When CdV₂O₆ (space group Pbcn) is calculated with HSE, the calculated energy band gap is 3.7 eV.
We ran HSE on Ra₃In₂O₅F₂ (space group I4/mmm) and found that its calculated energy band gap is 2.9 eV.
When C12H19NO3 (space group P1) is calculated with HSE, the calculated energy band gap is 5.5 eV.
We ran HSE on Tl2MgU2Se6 (space group C2/m) and found that its calculated energy band gap is 2.0 eV.